When RbClF (I4/mmm) is calculated with PET-MAD-S 1.6 (machine-learned potential), the VRH shear modulus G is 7.06 GPa, the polycrystalline Young's modulus (Hill) is 19.24 GPa, the elastic stiffness c11 is 36.92 GPa, the elastic stiffness c12 is 19.35 GPa, the elastic stiffness c13 is 10.11 GPa and the elastic stiffness c33 is 59.52 GPa.
When Ta₂TiC₃ (Immm) is calculated with HSE06 hybrid DFT (remark: doubtful: it includes the strain energy of another functional's geometry), the heat of formation is -0.9 eV atom⁻¹.
When LiCa₂PSe (P4/mmm) (-3% equibiaxial strain in (001)) is calculated with DFT (PBEsol), the computed smallest valence-to-conduction band gap at the same k-point is 1.173 eV.
When InGa₄P₅ (R3m) (-1% axial strain in the [0001] direction) is calculated with SG4, the average volume per atom is 21 Å³ per atom.
We ran PET-OMat-S (machine-learned potential) on WMoTiC₃ (P6̄) and found that its lowest zone-centre optic mode frequency (negative when imaginary) is 175.3 cm⁻¹.
We ran r2SCAN+SOC on LaIn2BiTeS3 (Pm) and found that its average volume per atom is 30 Å³ per atom.
When CaCuO₂ (P4/mmm) (+3% equibiaxial strain in (100)) is calculated with PBEsol+DMFT, the long-time d-shell moment in the paramagnet (maximum over sites) is 0.237 μB, the largest instantaneous d-shell moment m_inst is 0.792 μB and the quasi-particle mass in units of the bare band mass is 2.078.
We ran N12 on CaIn₄Zn₂ (I4/mmm) and found that its DOS near E_F (about ±0.2 eV) is 0.346 states/eV per atom.
We ran HSE06 hybrid DFT on ZnIn₂ (I4/mcm) and found that its heat of formation is 0.0 eV atom⁻¹.
We ran DFT (PBEsol) on fluorite-type PtIn₂ (+3% shear deformation between [110] and [001]) and found that its lowest zone-centre optic mode frequency (negative when imaginary) is 134.8 cm⁻¹.
We ran r2SCAN meta-GGA on In₂PbBr₂I₂ (C2/m) ((100) in-plane biaxial strain of +2.4%, no out-of-plane cell relaxation) and found that its lowest zone-centre optic mode frequency (negative when imaginary) is 19.04 cm⁻¹, its mean high-frequency relative permittivity is 5.511 and its orientationally averaged refractive index in the long-wavelength limit is 2.348.
When Mg₂InNbO₆ (R3) (in the unit cell of Mg₂LaNbO₆) is calculated with HISS, the computed band gap is 5.7 eV.
When Mg₂In₂O₅ (R3m) (+3% axial strain in the [0001] direction) is calculated with r2SCAN+D3(BJ), the mean high-frequency relative permittivity is 3.661, the orientationally averaged refractive index in the long-wavelength limit is 1.913 and the optical anisotropy Δn (n_e − n_o) is -0.050.
When BaSrPd₂Ga₂Sn₄ (Amm2) is calculated with rVV10, the DOS near E_F (about ±0.2 eV) is 0.371 states/eV per atom.
We ran DFT (PBEsol) on LaGa₂Al₄ (Cmmm) (remark: without LO-TO splitting) and found that its maximum zone-center phonon frequency (no LO-TO splitting) is 298 cm⁻¹.
We ran r2SCAN+D3(BJ) on La₃LuO₆ (P3m1) and found that its lowest zone-centre optic mode frequency (negative when imaginary) is 60.66 cm⁻¹, its mean high-frequency relative permittivity is 4.431, its orientationally averaged refractive index in the long-wavelength limit is 2.105 and its optical anisotropy Δn (n_e − n_o) is -0.031.